First-principles data

r2SCAN meta-GGA predicts that Mg and Zr co-doped wurtzite AlN (16.7% and 16.7% of cation sites, respectively) ((0001) film at +1% biaxial strain, one quasi-random Al32Mg8Zr8N48 cell, single domain) (remark: not checked against measurements) has a piezoelectric modulus e33 of 2.61 C m⁻², a piezoelectric modulus e31 of -0.63 C m⁻², a piezoelectric modulus e15 of -0.22 C m⁻² and a substrate-clamped piezoelectric coefficient (e31,f) of -2.09 C m⁻². DFT-LDA predicts that polar orthorhombic HfO2 (space group 29) with a cation-site Ti fraction of 6.25% ((111) film at +1% biaxial strain, one quasi-random Hf30Ti2O64 cell, single domain, axis 1 the long one and 3 along the polarization as counted from fluorite) (remark: not checked against measurements) has a piezoelectric modulus e33 of -1.61 C m⁻², a piezoelectric modulus e31 of -2.13 C m⁻², a piezoelectric modulus e32 of -1.72 C m⁻², a piezoelectric modulus e15 of -0.37 C m⁻² and a piezoelectric modulus e24 of 0.71 C m⁻². DFT-LDA gives Zn and Ti co-doped wurtzite AlN (8.33% and 8.33% of cation sites, respectively) ((0001) film at -1% biaxial strain, one quasi-random Al40Zn4Ti4N48 cell, single domain) (remark: not checked against measurements) a piezoelectric modulus e33 of 1.67 C m⁻², a piezoelectric modulus e31 of -0.72 C m⁻², a piezoelectric modulus e15 of -0.37 C m⁻² and a substrate-clamped piezoelectric coefficient (e31,f) of -1.32 C m⁻². r2SCAN+rVV10 predicts that Zn and Hf co-doped wurtzite Al0.67Sc0.33N (2.08% and 2.08% of cation sites, respectively) (stress-free, one quasi-random Al30Sc16HfZnN48 cell, single domain) (remark: not checked against measurements) has a piezoelectric modulus e33 of 2.63 C m⁻², a piezoelectric modulus e31 of -0.74 C m⁻², a piezoelectric modulus e15 of -0.24 C m⁻² and a substrate-clamped piezoelectric coefficient (e31,f) of -2.49 C m⁻². HSE06 hybrid DFT predicts that wurtzite GaN with silicon substituted on 12.5% of cation sites and a compensating cation-vacancy concentration of 4.17% of cation sites (stress-free, one quasi-random Ga40Si6N48 cell, single domain) (remark: not checked against measurements) has a piezoelectric modulus e33 of 0.79 C m⁻², a piezoelectric modulus e31 of -0.37 C m⁻², a piezoelectric modulus e15 of -0.29 C m⁻² and a substrate-clamped piezoelectric coefficient (e31,f) of -0.56 C m⁻². DFT-LDA gives wurtzite AlN with In on 25% of the cation sites, with the dopants filling adjacent basal planes in turn (stress-free, Al36In12N48 cell, single domain) (remark: not checked against measurements) a piezoelectric modulus e33 of 1.28 C m⁻², a piezoelectric modulus e31 of -0.55 C m⁻², a piezoelectric modulus e15 of -0.44 C m⁻² and a substrate-clamped piezoelectric coefficient (e31,f) of -0.93 C m⁻². r2SCAN meta-GGA predicts that Pca2_1 ZrO2:(Gd,Ga) with 6.25% Gd and 6.25% Ga on the cation sublattice and 3.12% charge-compensating V_O on the O sublattice (stress-free, one quasi-random Zr28Gd2Ga2O62 cell, single domain, axis 1 the long one and 3 along the polarization as counted from fluorite) (remark: not checked against measurements; functionals disagree widely) has a piezoelectric modulus e33 of -0.15 C m⁻². HSE06 hybrid DFT predicts that polar o-ZrO2 co-doped on the cation sublattice with Y (6.25%) and Nb (6.25%) (stress-free, one quasi-random Zr28Y2Nb2O64 cell, single domain, axis 1 the long one and 3 along the polarization as counted from fluorite) (remark: not checked against measurements) has a piezoelectric modulus e33 of -1.50 C m⁻², a piezoelectric modulus e31 of -2.31 C m⁻², a piezoelectric modulus e32 of -1.90 C m⁻², a piezoelectric modulus e15 of -0.36 C m⁻² and a piezoelectric modulus e24 of 0.70 C m⁻². r2SCAN meta-GGA gives Zn and Zr co-doped wurtzite AlN (25% and 25% of cation sites, respectively) (stress-free, one quasi-random Al24Zn12Zr12N48 cell, single domain) (remark: not checked against measurements) a piezoelectric modulus e33 of 2.66 C m⁻², a piezoelectric modulus e31 of -0.55 C m⁻², a piezoelectric modulus e15 of -0.28 C m⁻² and a substrate-clamped piezoelectric coefficient (e31,f) of -2.13 C m⁻². r2SCAN+rVV10 predicts that polar orthorhombic HfO2 (space group 29) with a cation-site Ti fraction of 18.8% (stress-free, one quasi-random Hf26Ti6O64 cell, single domain, axis 1 the long one and 3 along the polarization as counted from fluorite) (remark: not checked against measurements; functionals disagree widely) has a piezoelectric modulus e33 of -2.02 C m⁻². DFT-LDA predicts that yttrium-doped wurtzite GaN (41.7% of cation sites) (stress-free, one quasi-random Ga28Y20N48 cell, single domain) (remark: not checked against measurements) has a piezoelectric modulus e33 of 2.14 C m⁻², a piezoelectric modulus e31 of -0.69 C m⁻², a piezoelectric modulus e15 of -0.38 C m⁻² and a substrate-clamped piezoelectric coefficient (e31,f) of -2.11 C m⁻². r2SCAN meta-GGA predicts that polar orthorhombic (Pca21) Hf0.5Zr0.5O2 with B on 6.25% of the cation sites and compensating vacancies on 1.56% of the O sites (stress-free, one quasi-random Hf15Zr15B2O63 cell, single domain, axis 1 the long one and 3 along the polarization as counted from fluorite) (remark: not checked against measurements) has a piezoelectric modulus e33 of -1.16 C m⁻², a piezoelectric modulus e31 of -1.30 C m⁻², a piezoelectric modulus e32 of -1.21 C m⁻², a piezoelectric modulus e15 of -0.11 C m⁻² and a piezoelectric modulus e24 of 0.56 C m⁻². DFT-LDA gives polar orthorhombic HfO2 (space group 29) with a cation-site Sn fraction of 6.25% ((111) film at -2% biaxial strain, one quasi-random Hf30Sn2O64 cell, single domain, axis 1 the long one and 3 along the polarization as counted from fluorite) (remark: not checked against measurements) a piezoelectric modulus e33 of -1.93 C m⁻², a piezoelectric modulus e31 of -1.13 C m⁻², a piezoelectric modulus e32 of -1.46 C m⁻², a piezoelectric modulus e15 of -0.10 C m⁻² and a piezoelectric modulus e24 of 0.69 C m⁻². DFT-LDA gives Pca2_1 HfO2:(Gd,Sc) with 6.25% Gd and 6.25% Sc on the cation sublattice and 3.12% charge-compensating V_O on the O sublattice (stress-free, one quasi-random Hf28Gd2Sc2O62 cell, single domain, axis 1 the long one and 3 along the polarization as counted from fluorite) (remark: not checked against measurements) a piezoelectric modulus e33 of -1.22 C m⁻², a piezoelectric modulus e31 of -0.63 C m⁻², a piezoelectric modulus e32 of -1.20 C m⁻², a piezoelectric modulus e15 of 0.02 C m⁻² and a piezoelectric modulus e24 of 0.68 C m⁻². r2SCAN+rVV10 predicts that HfO2 (Pca2₁) ((001) film at +2% biaxial strain, single domain, axis 1 the long one and 3 along the polarization as counted from fluorite) (remark: not checked against measurements) has a piezoelectric modulus e33 of -2.03 C m⁻², a piezoelectric modulus e31 of -2.84 C m⁻², a piezoelectric modulus e32 of -1.75 C m⁻², a piezoelectric modulus e15 of -0.55 C m⁻² and a piezoelectric modulus e24 of 0.45 C m⁻². r2SCAN+rVV10 gives polar o-ZrO2 co-doped on the cation sublattice with Al (6.25%) and Ta (6.25%) ((001) film at 0% biaxial strain, one quasi-random Zr28Al2Ta2O64 cell, single domain, axis 1 the long one and 3 along the polarization as counted from fluorite) (remark: not checked against measurements) a piezoelectric modulus e33 of -1.79 C m⁻², a piezoelectric modulus e31 of -2.45 C m⁻², a piezoelectric modulus e32 of -2.18 C m⁻², a piezoelectric modulus e15 of -0.36 C m⁻² and a piezoelectric modulus e24 of 0.82 C m⁻².